Calculations on an O atom (bonded to 1 In, 1 Ga and 1 Zn; 3.98 Å from the defect) at interstitial H (charge +1; as a hydroxyl; nearest metals Ga at 2.5 Å, Zn at 2.5 Å, Zn at 2.5 Å, Zn at 2.6 Å and Ga at 3.0 Å) in amorphous InGaZnO₄ (a-InGaZnO₄) with HSE06 on r²SCAN geometries (remark: such values missed their lab check; a learned potential made the glass) yield a quadrupole coupling C_Q of ¹⁷O of 4.12 MHz.